Computed values

Calculations on a neutral Ga-on-P antisite (next to 1 Ga and 3 In) in InGaP2 (P3m1) (36-atom cell, from the pure elements) with MACE-MPA-0 (machine-learned potential) yield a ΔE_f of 1.45 eV.

With r2SCAN+D3(BJ), we obtain for a sheet of HfSbTe4 (C2/m) (1 layer) a density of electronic states g(E) within roughly 0.2 eV on either side of the Fermi level of 0.373 states/eV per atom.